{"compound": "orthorhombic InAl₂", "space_group": "Cmcm", "method": "vdW-DF-cx", "cell volume per atom [A^3/atom]": 20.6}
{"compound": "magnesium monoxide", "system": "sheet", "method": "DFT (PBEsol)", "lowest Γ-point phonon frequency excluding acoustic modes (imaginary reported as negative) [1/cm]": 215.1}
{"compound": "tetragonal ScP₂S₄I", "space_group": "P4/mmm", "system": "under 6 GPa pressure", "method": "r2SCAN meta-GGA", "volumetric change [%]": -9.181}
{"compound": "cubic SrTiO3", "space_group": "Pm-3m", "method": "DFT (PBEsol)", "lowest Γ-point phonon frequency excluding acoustic modes (imaginary reported as negative) [1/cm]": -73.00, "mean clamped-ion dielectric constant": 6.303, "measured": "electronic permittivity = 5.2 (perovskite)"}